Q: What does r²SCAN give for a zinc atom occupying a palladium lattice site (Zn(Pd)) in tetragonal CaPd2Au4 (space group I4/mmm) (site fraction 1/8)?
A: The cell parameter a is 6.959 Å, the c lattice constant is 5.343 Å, the average distance from the dopant site to its 10 nearest neighbors is 2.788 Å and the change in average atomic volume is -0.210 %.

Q: What does HSE06 give for Sn2SiSe3S (space group Cm)?
A: The cell parameter a is 10.10 Å, the cell length b is 7.814 Å, the c lattice constant is 6.273 Å, the mass density is 4.068 g/cc, the average nearest-neighbor distance is 2.346 Å and the lattice parameter β (conventional cell) is 118.2 °.

Task: estimate the r²SCAN result for a boron atom occupying a nitrogen lattice site (B(N)) (site 2 of 2) in hexagonal Ti4AuN3 (space group P6_3/mmc) (doped with 16.7% boron).
Answer: cell parameter a 3.027 Å, c lattice constant 23.48 Å, average distance from the dopant site to its 6 nearest neighbors 2.182 Å and change in average atomic volume 2.284 %

Task: estimate the r²SCAN+rVV10 result for a silver atom occupying a germanium lattice site (Ag(Ge)) in monoclinic GeSb4S7 (space group P2_1/m) (site fraction 1/4).
Answer: cell parameter a 11.32 Å, cell length b 3.798 Å, c lattice constant 13.95 Å, average distance from the dopant site to its 3 nearest neighbors 2.657 Å and change in average atomic volume -0.733 %

Q: What does r²SCAN give for orthorhombic Au3Cu13 (space group Amm2)?
A: The cell parameter a is 7.250 Å, the cell length b is 7.450 Å and the c lattice constant is 7.518 Å.

Task: estimate the r²SCAN result for monoclinic RbH4VO2F4 (space group C2/c).
Answer: cell parameter a 11.95 Å, cell length b 6.289 Å and c lattice constant 9.136 Å

Q: What does r²SCAN give for Sb substituting for Te in Sc2GeTe (space group R-3m) (1 in 7)?
A: The cell parameter a is 4.011 Å, the c lattice constant is 20.11 Å, the average distance from the dopant site to its 6 nearest neighbors is 2.948 Å and the change in average atomic volume is -0.197 %.

Q: What does r²SCAN+rVV10 give for skippenite (Bi2Se2Te) (space group R-3m)?
A: The cell parameter a is 4.236 Å and the c lattice constant is 29.81 Å.
In experiments on it, a = 4.218, c = 29.24 Å (tetradymite type).